Computed values

| compound | space group | method | remark | result |
|---|---|---|---|---|
| Ca2ZrF8 | I-42m | r2SCAN | has imaginary modes | frequency of the most unstable phonon mode -38 1/cm; maximum phonon frequency 627 1/cm; ωLO,max at Γ 627 1/cm |
| Sr2LaTa3O11 | Immm | r2SCAN | has imaginary modes | frequency of the most unstable phonon mode -104 1/cm; maximum phonon frequency 920 1/cm |
| Bi3GaO6 | Cmc21 | r2SCAN | has imaginary modes | frequency of the most unstable phonon mode -93 1/cm; maximum phonon frequency 680 1/cm; ωLO,max at Γ 680 1/cm |
| BaTa6O16 | Amm2 | r2SCAN | has imaginary modes | frequency of the most unstable phonon mode -54 1/cm; maximum phonon frequency 979 1/cm; ωLO,max at Γ 954 1/cm |
| huntite-type YFe3(BO3)4 | R32 | r²SCAN+U | has imaginary modes | frequency of the most unstable phonon mode -43 1/cm; maximum phonon frequency 1412 1/cm; ωLO,max at Γ 1400 1/cm |
| orthorhombic KNbO3 | - | r2SCAN | has imaginary modes | frequency of the most unstable phonon mode -39 1/cm; maximum phonon frequency 907 1/cm; ωLO,max at Γ 826 1/cm |
| KNiTc2O8 | C2/m | r²SCAN+U | has imaginary modes | frequency of the most unstable phonon mode -77 1/cm |
| BaSrHfS4 | I4mm | r²SCAN+rVV10 | has imaginary modes | frequency of the most unstable phonon mode -72 1/cm; maximum phonon frequency 486 1/cm; ωLO,max at Γ 443 1/cm |
| LiErO2 | I41/amd | r2SCAN | has imaginary modes | frequency of the most unstable phonon mode -22 1/cm; maximum phonon frequency 696 1/cm; ωLO,max at Γ 692 1/cm |
| LiBiO2 | Ibam | r²SCAN+rVV10 | has imaginary modes | frequency of the most unstable phonon mode -107 1/cm; maximum phonon frequency 742 1/cm; ωLO,max at Γ 742 1/cm |
| Sr2AgBiS4 | P2/m | r²SCAN+rVV10 | has imaginary modes | frequency of the most unstable phonon mode -19 1/cm; maximum phonon frequency 287 1/cm; ωLO,max at Γ 283 1/cm |
| Li4TaO5 | I4/m | r2SCAN | has imaginary modes | frequency of the most unstable phonon mode -211 1/cm |
| C2H12N6O8S2Zn | I-42d | r²SCAN+rVV10 | has imaginary modes | frequency of the most unstable phonon mode -70 1/cm; maximum phonon frequency 3664 1/cm; ωLO,max at Γ 3664 1/cm |
| Ba3WO5Cl2 | Cmcm | r2SCAN | has imaginary modes | frequency of the most unstable phonon mode -21 1/cm; maximum phonon frequency 943 1/cm; ωLO,max at Γ 943 1/cm |
| Ge3Se4 | C2/m | r2SCAN | has imaginary modes | frequency of the most unstable phonon mode -50 1/cm; maximum phonon frequency 242 1/cm |
| AgCuSn2S4 | Fmm2 | r2SCAN | has imaginary modes | frequency of the most unstable phonon mode -178 1/cm; maximum phonon frequency 315 1/cm |